{"compound": "YThAs2", "space_group": "I4_1/amd", "method": "r2SCAN+rVV10", "density [g/cm^3]": 7.58, "decomposition energy (negative if stable) [meV/atom]": 9, "cohesive energy [eV per atom]": 5.91, "density of states at the Fermi level [per eV per atom]": 0.38}
{"compound": "Ag3GeF7", "space_group": "Cm", "method": "r²SCAN", "density [g/cm^3]": 5.73, "decomposition energy (negative if stable) [meV/atom]": 26, "cohesive energy [eV per atom]": 3.56}
{"compound": "WMoN4", "space_group": "P-6m2", "method": "r²SCAN", "density [g/cm^3]": 9.82, "decomposition energy (negative if stable) [meV/atom]": 69, "cohesive energy [eV per atom]": 5.84}
{"compound": "NaTlSb4", "space_group": "C2", "method": "r2SCAN+rVV10", "density [g/cm^3]": 6.25, "cohesive energy [eV per atom]": 2.54, "density of states at the Fermi level [per eV per atom]": 0.009}
{"compound": "m-Co4Al13", "space_group": "C2/m", "measured": "Co4Al13 (orthorhombic, Pmn21): density 3.962 g/cm³ (single crystal)", "method": "r²SCAN", "density [g/cm^3]": 4.09, "decomposition energy (negative if stable) [meV/atom]": 5, "cohesive energy [eV per atom]": 4.20, "density of states at the Fermi level [per eV per atom]": 0.31}
{"compound": "PtAuInBi", "space_group": "Pmm2", "method": "r²SCAN", "density [g/cm^3]": 13.05, "decomposition energy (negative if stable) [meV/atom]": 40, "cohesive energy [eV per atom]": 3.75, "density of states at the Fermi level [per eV per atom]": 0.37}
{"compound": "Sm2NiTiO6", "space_group": "P2_1/c", "method": "r2SCAN+U", "density [g/cm^3]": 7.16}
{"compound": "Ru2NbIn", "space_group": "Fm-3m", "method": "r2SCAN+rVV10", "density [g/cm^3]": 10.77, "decomposition energy (negative if stable) [meV/atom]": -109, "cohesive energy [eV per atom]": 6.08}
{"compound": "Cu(CO)(PF6)", "space_group": "P2_13", "method": "r2SCAN+U+rVV10", "density [g/cm^3]": 2.56, "decomposition energy (negative if stable) [meV/atom]": 83}
{"compound": "Cu3AgP8", "space_group": "P1", "method": "r²SCAN", "density [g/cm^3]": 4.51, "cohesive energy [eV per atom]": 3.60}
{"compound": "BaLaGaO4", "space_group": "P2_12_12_1", "method": "r²SCAN", "density [g/cm^3]": 6.33, "decomposition energy (negative if stable) [meV/atom]": -19, "cohesive energy [eV per atom]": 5.87}
{"compound": "Ti4TaN4", "space_group": "I4/m", "method": "r²SCAN", "density [g/cm^3]": 7.44, "decomposition energy (negative if stable) [meV/atom]": 41, "cohesive energy [eV per atom]": 6.78, "density of states at the Fermi level [per eV per atom]": 0.40}
{"compound": "ErIrBe4", "space_group": "F-43m", "method": "r²SCAN", "density [g/cm^3]": 9.38, "decomposition energy (negative if stable) [meV/atom]": 18}
{"compound": "MoTeSe", "space_group": "R3m", "method": "optB88-vdW", "density [g/cm^3]": 7.13, "decomposition energy (negative if stable) [meV/atom]": 23}
{"compound": "Sn4Bi", "space_group": "R-3m", "method": "r²SCAN", "density [g/cm^3]": 7.63, "decomposition energy (negative if stable) [meV/atom]": 125, "cohesive energy [eV per atom]": 2.94, "density of states at the Fermi level [per eV per atom]": 0.48}
{"compound": "YSiS3", "space_group": "R-3", "method": "r²SCAN", "density [g/cm^3]": 2.86, "decomposition energy (negative if stable) [meV/atom]": 65, "cohesive energy [eV per atom]": 5.02}
{"compound": "Mo2GaB", "space_group": "P6_3/mmc", "method": "GGA-PBEsol", "density [g/cm^3]": 8.49, "decomposition energy (negative if stable) [meV/atom]": 108, "density of states at the Fermi level [per eV per atom]": 0.56}
{"compound": "ZnInON", "space_group": "Pca2_1", "method": "r²SCAN", "density [g/cm^3]": 6.38, "decomposition energy (negative if stable) [meV/atom]": 33, "cohesive energy [eV per atom]": 3.71}
{"compound": "KCOF3", "space_group": "P-3m1", "method": "r2SCAN+rVV10", "density [g/cm^3]": 2.16, "decomposition energy (negative if stable) [meV/atom]": 71, "cohesive energy [eV per atom]": 4.47}
{"compound": "1T-Nb2CS2", "method": "vdW-DF-cx", "density [g/cm^3]": 5.53, "decomposition energy (negative if stable) [meV/atom]": 8, "density of states at the Fermi level [per eV per atom]": 0.26}
{"compound": "AgSi2P3", "space_group": "Cc", "method": "r2SCAN+rVV10", "density [g/cm^3]": 3.70, "decomposition energy (negative if stable) [meV/atom]": 8, "cohesive energy [eV per atom]": 4.05}
{"compound": "ZrSi2O6", "space_group": "C2/c", "method": "r²SCAN", "density [g/cm^3]": 3.50, "decomposition energy (negative if stable) [meV/atom]": 58, "cohesive energy [eV per atom]": 6.77}
{"compound": "PbVO3", "space_group": "Imma", "method": "r2SCAN+U", "density [g/cm^3]": 6.87, "decomposition energy (negative if stable) [meV/atom]": 15}
{"compound": "Zr2NbCdB4", "space_group": "P-6m2", "method": "r²SCAN", "density [g/cm^3]": 6.94, "decomposition energy (negative if stable) [meV/atom]": 111, "cohesive energy [eV per atom]": 6.17, "density of states at the Fermi level [per eV per atom]": 0.34}